Formula & Space group & System & Method & Remark & Result \\
\hline
PtRu & Pm$\bar{3}$m & in the RuAl lattice & DFT-r2SCAN & - & electronic density of states near the Fermi level (within about 0.2 eV) 1.111 states/eV per atom; avg. Fermi velocity v$_F$ 4.945 10⁵ m/s; c$_{12}$ 548.9 GPa; c$_{44}$ 294.4 GPa \\
ε-Fe$_3$C & - & biaxial ε$_∥$ = -0.75%, (0001) plane & DFT (LDA) & - & electronic density of states near the Fermi level (within about 0.2 eV) 0.851 states/eV per atom; near-E$_F$ spin polarization -32.64 %; largest on-site spin moment 1.672 μ_B \\
Cu$_4$PtRh$_3$ & P2/m & - & r2SCAN-L & - & electronic density of states near the Fermi level (within about 0.2 eV) 0.865 states/eV per atom \\
SnAu$_5$ & R32 & - & PBEsol+D3 & - & electronic density of states near the Fermi level (within about 0.2 eV) 0.279 states/eV per atom \\
ZnPd$_3$Sr$_2$Ge$_4$ & P$\bar{4}$m2 & - & r2SCAN+SOC & - & electronic density of states near the Fermi level (within about 0.2 eV) 0.421 states/eV per atom \\
Mg$_2$CdHf & P4/mmm & - & vdW-DF & - & electronic density of states near the Fermi level (within about 0.2 eV) 0.780 states/eV per atom; avg. Fermi velocity v$_F$ 4.078 10⁵ m/s \\
V$_2$Ti$_2$C$_3$N & R$\bar{3}$m & - & WC & - & electronic density of states near the Fermi level (within about 0.2 eV) 0.452 states/eV per atom \\
Cu$_5$Ni$_3$ & P4mm & - & MS-PBEl & - & electronic density of states near the Fermi level (within about 0.2 eV) 0.856 states/eV per atom \\
Ga$_2$Co$_2$Ca & I4/mmm & in the CaCo$_2$Si$_2$ lattice & MS0 & - & electronic density of states near the Fermi level (within about 0.2 eV) 0.586 states/eV per atom \\
InAuNi$_2$ & P4/mmm & - & DFT-HSE06 & - & electronic density of states near the Fermi level (within about 0.2 eV) 0.174 states/eV per atom; avg. Fermi velocity v$_F$ 6.996 10⁵ m/s \\
ZrYBa$_2$O$_6$ & C2/m & pressure: 20 GPa & DFT-r2SCAN & doubtful: the average over energy may be far from the value at the Fermi level itself, and can even change the other way & electronic density of states near the Fermi level (within about 0.2 eV) 1.021 states/eV per atom \\
Ti$_2$Ge$_3$ & C2/m & - & N12 & - & electronic density of states near the Fermi level (within about 0.2 eV) 0.465 states/eV per atom \\
SnZnLu & P6$_3$/mmc & - & DFT-HSE06 & - & electronic density of states near the Fermi level (within about 0.2 eV) 0.347 states/eV per atom \\
SrAuS2 & No. 166 & - & DFT-HSE06 & - & electronic density of states near the Fermi level (within about 0.2 eV) 1.122 states/eV per atom; avg. Fermi velocity v$_F$ 1.940 10⁵ m/s; c$_{11}$ 21.94 GPa; c$_{12}$ 33.16 GPa; c$_{13}$ 30.78 GPa; c$_{33}$ 53.05 GPa \\
Bi2Se3 & R-3m & at 2 GPa & vdW-DF & - & electronic density of states near the Fermi level (within about 0.2 eV) 0.354 states/eV per atom \\
fluorite-type PtSn2 & Fm-3m & -1.5% biaxial strain in the (111) plane & r2SCAN+SOC & - & electronic density of states near the Fermi level (within about 0.2 eV) 0.318 states/eV per atom; avg. Fermi velocity v$_F$ 8.311 10⁵ m/s; strain energy E$_s$ 3.767 meV per atom; mean in-plane stress (negative in compression) -1.864 GPa \\
AlCa$_2$O$_4$ & I4/mmm & - & DFT-r2SCAN & - & electronic density of states near the Fermi level (within about 0.2 eV) 0.901 states/eV per atom \\
NiPd$_3$Fe$_3$Mn & Pmm2 & +2.4% (001) biaxial strain, out-of-plane dimension fixed & DFT-PBEsol & doubtful: the average over energy may be far from the value at the Fermi level itself, and can even change the other way & electronic density of states near the Fermi level (within about 0.2 eV) 0.712 states/eV per atom \\
Co$_3$Nb & I4/mmm & - & WC & - & electronic density of states near the Fermi level (within about 0.2 eV) 1.122 states/eV per atom; avg. Fermi velocity v$_F$ 2.423 10⁵ m/s; near-E$_F$ spin polarization -23.89 %; largest on-site spin moment 0.880 μ_B \\
La2Ir5PtCd & Cm & at 5 GPa & DFT-r2SCAN & - & electronic density of states near the Fermi level (within about 0.2 eV) 0.823 states/eV per atom \\
Ag$_3$Co$_3$W$_2$ & Amm2 & strained +0.75% in shear between [100] and [001] & DFT-r2SCAN & - & electronic density of states near the Fermi level (within about 0.2 eV) 0.965 states/eV per atom; strain energy E$_s$ 0.120 meV per atom; shear stress τ 0.383 GPa \\
WSiC$_2$ & P6$_3$mc & in the TiSiC$_2$ lattice & DFT-PBEsol & - & electronic density of states near the Fermi level (within about 0.2 eV) 0.558 states/eV per atom \\
wilkmanite (Ni$_3$Se$_4$) & - & - & DFT-PBEsol & - & electronic density of states near the Fermi level (within about 0.2 eV) 0.541 states/eV per atom \\
CrTi$_2$ & I4/mmm & biaxial ε$_∥$ = -3%, (001) plane & DFT-HSE06 & - & electronic density of states near the Fermi level (within about 0.2 eV) 0.919 states/eV per atom; avg. Fermi velocity v$_F$ 5.072 10⁵ m/s \\
ScAuTe2 & R-3m & on the lattice of ScInTe2 & DFT-r2SCAN & - & electronic density of states near the Fermi level (within about 0.2 eV) 0.206 states/eV per atom; avg. Fermi velocity v$_F$ 3.239 10⁵ m/s; c$_{11}$ 32.44 GPa; c$_{12}$ 32.70 GPa; c$_{13}$ 6.84 GPa; c$_{33}$ 29.52 GPa \\
AlAg$_3$Mn$_2$ & P4mm & - & DFT-PBEsol & - & electronic density of states near the Fermi level (within about 0.2 eV) 0.648 states/eV per atom; near-E$_F$ spin polarization -50.22 %; largest on-site spin moment 3.579 μ_B \\
TiMo4 & C2/m & +2% biaxial strain in the (010) plane & DFT-r2SCAN & - & electronic density of states near the Fermi level (within about 0.2 eV) 0.604 states/eV per atom; strain energy E$_s$ 12.58 meV per atom; mean in-plane stress (negative in compression) 6.515 GPa \\
TiVCr2N4 & Pmm2 & at 4.5 GPa & mBEEF & doubtful & electronic density of states near the Fermi level (within about 0.2 eV) 0.260 states/eV per atom; near-E$_F$ spin polarization -83.74 %; largest on-site spin moment 2.578 μ_B \\
Cu$_2$Fe$_3$Ho & P6/mmm & - & DFT-r2SCAN & - & electronic density of states near the Fermi level (within about 0.2 eV) 1.031 states/eV per atom; near-E$_F$ spin polarization -61.75 %; largest on-site spin moment 3.749 μ_B \\
CoTe & I4/m & - & DFT (LDA) & - & electronic density of states near the Fermi level (within about 0.2 eV) 0.880 states/eV per atom \\
Co$_2$MoTi$_3$Si$_3$ & Amm2 & - & DFT-r2SCAN & - & electronic density of states near the Fermi level (within about 0.2 eV) 0.542 states/eV per atom \\
YbPt & Pm-3m & +2.4% biaxial strain in the (111) plane & WC & doubtful: the average over energy may be far from the value at the Fermi level itself, and can even change the other way & electronic density of states near the Fermi level (within about 0.2 eV) 10.41 states/eV per atom \\